DFT results

Calculations on the (100) surface of Ga2NAs in Pmn21 (3.6 Å film) with PBEsol+D3(BJ) yield a theoretical smallest valence-to-conduction band gap at the same k-point of 2.212 eV. With r2SCAN meta-GGA, we obtain for the (110) surface of zinc-blende InSb in F-43m (18.2 Å film) an ionisation energy of 4.72 eV. When it is measured, the ionisation energy is 4.77 eV (single crystal, (110) face, 300 K, p-type, 5e14 cm-3, photoelectric emission). With DFT (PBEsol), we obtain for monoclinic caustic soda (010) (film 6.7 angstroms in thickness) a theoretical band-gap energy of 2.68 eV. With r2SCAN meta-GGA, we obtain for Ta substituting for W in IrWO5 in Amm2 (1 in 4) an average DOS within approximately ±0.4 eV of the Fermi level of 0.240 states/eV per atom.